First-principles data

We ran r2SCAN with half a core hole on an O atom (neighbours Zn at 1.89 Å (which has 4 O), In at 2.06 Å (5 O), In at 2.14 Å (5 O), In at 2.52 Å (6 O); 3.4 Å from the defect) at an O vacancy (charge 0; the missing O was bonded to 2 In, 1 Ga and 1 Zn; nearest metals In at 1.5 Å, In at 1.7 Å, Ga at 2.3 Å, Zn at 2.9 Å and Ga at 3.4 Å) in amorphous indium gallium zinc oxide with an atomic ratio of In:Ga:Zn = 3:1:2 (broadened by 1 eV, energy scale aligned to the experimental peak of ZnO) (remark: such values missed their lab check; a learned potential made the glass; includes a lasting rearrangement of the glass) and found that its O K-edge absorption onset at a cross section of 0.25 Mb is 531.28 eV, its center of gravity of the O K-edge absorption from 528 to 548 eV is 538.68 eV, its energy of the 1st of 4 peaks in the oxygen K-edge X-ray absorption spectrum is 533.6 eV, its O K-edge NEXAFS peak energy (2nd peak out of 4) is 537.4 eV, its energy of the 3rd of 4 peaks in the O K-edge XAS spectrum is 540.4 eV and its O K-edge XANES peak energy (peak 4 of 4) is 546.9 eV. When a freestanding (11-20)-oriented film of wurtzite ZnO (P63mc, 11 cation layers thick) (uncovered surfaces) is calculated with r2SCAN+rVV10 (remark: not checked against measurements; the k-mesh can miss a band edge), the electron affinity (EA) based on the bulk conduction band edge, averaged over the top and bottom surfaces is 5.07 eV.